- Sc4Ir3Ni in I4/mmm, Co substituting for Ir (site 1 of 2), 1 in 12: r²SCAN a-axis length 4.474 Å, cell length c 12.99 Å, mean dopant-site bond length (CN = 8) 2.730 Å, change in average atomic volume -0.646 %
- (10-10)-oriented NbCrP surface in P-62m, No. 189, 5.5 Å slab: HSE06 net magnetic moment μ 0.58 μ_B/atom
- ordered GaP0.6As0.4 in Imm2, No. 44, neutral Ga-site vacancy (next to 3 As and 1 P), 50-atom supercell, referenced to the pure elements: PBEsol (remark: doubtful) E_f 3.30 eV
- WSi, (101) surface slab, thickness ≈ 11 Å, C substituted for the outermost Si: PBEsol mean nearest-neighbour distance 2.375 Å, vertical height h between the lowest and highest atoms 8.857 Å, nearest-neighbour distance from a substitution site to the rest of the slab 2.131 Å
- (1 0 0)-oriented ScIn3GaN5 surface in Imm2, No. 44, 6.9 Å slab: r²SCAN (remark: doubtful: the cells may differ in a second way, such as a distortion that only some of them made, so their differences needn't come from the stated change) ionization potential 5.08 eV
- Li8TeSe3O16 in P2, No. 3, neutral Li-site vacancy (site 3 of 5), 28-site supercell: mTASK (remark: doubtful: the cell, or its vacuum, may be too small for this result) theoretical largest energy gap near the Fermi level 1.985 eV, theoretical HOMO-LUMO energy gap ΔE_HL 1.985 eV
- Ba3NiSb2O9 in P-3m1, No. 164: HSE06 theoretical largest energy gap near the Fermi level 1.995 eV, theoretical HOMO-LUMO energy gap ΔE_HL 1.995 eV, largest local spin magnetic moment μ_spin 1.759 μ_B
- Na4NiTeO6 in P-1, No. 2, neutral Na-site vacancy (site 5 of 5), 48-site supercell: r²SCAN (remark: doubtful) theoretical largest energy gap near the Fermi level 0.995 eV
- Sr2Rh3Sb4 in Fmmm, (001) surface, 19.9 Å film: r2SCAN+SOC work function 3.58 eV
- (1 1 0)-oriented Hf3Ru2Ir surface in P4/mmm, No. 123, 9.2 Å slab: HSE06 (remark: doubtful: it includes the strain energy of another functional's geometry) surface energy γ 2.07 J/m²
- Ti2VMoC4 in R3m, No. 160: MACE-MPA-0 (machine-learned potential) ΔH_f -0.53 eV per atom
- Mn5Si3-type Zr5Si3, Li dopant on a Si site, 1-in-12 replacement: HSE06 substitution energy 3.72 eV
- (11-20)-oriented PdSnSe2 surface in R-3m, No. 166, 3.9 Å slab: PBEsol surface energy γ 0.39 J/m²
- CsHgBiF6 in P312, No. 149, neutral interstitial F, 27-site supercell: HSE06 theoretical largest energy gap near the Fermi level 3.159 eV, theoretical HOMO-LUMO energy gap ΔE_HL 1.395 eV, net spin magnetic moment per cell 1 μ_B, largest local spin magnetic moment μ_spin 0.194 μ_B
- NaCaCoH6 in F-43m, neutral Ca vacancy, 36-atom cell, from the pure elements: WC (remark: doubtful: it includes the strain energy of another functional's geometry) E_f 7.17 eV
- BaNiO3 in P63mc, Ta substituting for Ni, 1 in 6: HSE06 theoretical HOMO-LUMO energy gap ΔE_HL 1.573 eV, net spin magnetic moment per cell 1 μ_B, largest local spin magnetic moment μ_spin 0.856 μ_B